DFT results

PBE gives Rb2Sn2Cl3I3 (space group No. 47) (under 0.5 GPa pressure) a length of lattice vector a of 5.482 Å, a unit-cell edge length b of 5.989 Å, a lattice constant c of 12.54 Å, a mass density of 3.614 g/cc, an avg. NN distance rNN of 3.102 Å and a shortest Rb nearest-neighbour distance of 3.932 Å.
PBE+U gives Ba2CoTl2O6 (space group No. 8) a length of lattice vector a of 5.543 Å, a unit-cell edge length b of 23.55 Å, a lattice constant c of 3.918 Å and a conventional unit cell angle β of 134.3 degrees.